First-principles data

Crystal  Case  Functional  Remark  Isotropic ¹¹⁵In hyperfine coupling [MHz]  Principal ¹¹⁵In hyperfine value (smallest in size) [MHz]  Principal ¹¹⁵In hyperfine value (middle in size) [MHz]  Principal ¹¹⁵In hyperfine value (largest in size) [MHz]
In-Ga-O in the amorphous phase (In:Ga at. ratio 3:1)  In atom (neighbours O at 2.03, 2.09, 2.10, 2.15 and 2.24 Å; nearest metal In at 3.21 Å; 5.12 Å from the defect) at an O vacancy (charge +1; the missing O was bonded to 4 In; nearest metals In at 2.0 Å, In at 2.3 Å, In at 2.6 Å, In at 3.4 Å and In at 3.9 Å)  r2SCAN  not checked against measurements; a learned potential made the glass; it may ionize in a larger cell; this method's Ga and In couplings were 30 to 70% too small in two measured radicals; the isotropic part lacks core polarization; this form is never the stable one in HSE06  114  111  112  118
In-Ga-O in the amorphous phase (In:Ga at. ratio 1:1)  In atom (neighbours O at 2.05, 2.05, 2.08 and 2.25 Å; nearest metal Ga at 3.03 Å; 1.97 Å from the defect) with the most spin in its sphere at an O vacancy (charge +1; the missing O was bonded to 3 In; nearest metals In at 2.0 Å, In at 2.0 Å, In at 2.4 Å, Ga at 3.2 Å and In at 3.5 Å)  LAK on r²SCAN geometries  not checked against measurements; a learned potential made the glass; the isotropic part lacks core polarization; this form is never the stable one in HSE06  1949  1886  1889  2071
amorphous In-Ga-Zn oxide (In:Ga:Zn = 1:2:1)  In atom (neighbours O at 2.14, 2.15, 2.26 and 2.26 Å; H at 2.23 Å; nearest metal Zn at 3.02 Å; 1.71 Å from the defect) with the most spin in its sphere at an O vacancy holding one H (charge 0; as H on metal; the missing O was bonded to 2 In, 1 Ga and 1 Zn; nearest metals In at 1.7 Å, Zn at 1.9 Å, Ga at 2.5 Å, In at 2.7 Å and Zn at 3.9 Å)  HSE06 on r²SCAN geometries  not checked against measurements; a learned potential made the glass; this method's Ga and In couplings were 30 to 70% too small in two measured radicals; the isotropic part lacks core polarization; this form is never the stable one in HSE06  3245  3174  3178  3383
amorphous InGaZnO_x (In/Ga/Zn molar ratio 1/1/2)  In atom (neighbours O at 2.05, 2.07, 2.07 and 2.11 Å; nearest metal Zn at 2.94 Å; 3.15 Å from the defect) at interstitial H (charge 0; as H on metal; nearest metals Zn at 1.8 Å, Ga at 2.7 Å, Zn at 2.9 Å, In at 2.9 Å and In at 3.2 Å)  LAK on r²SCAN geometries  a learned potential made the glass; the structure isn't a minimum in HSE06; the isotropic part lacks core polarization; this form is never the stable one in HSE06  -27.0  -25.9  -26.5  -28.5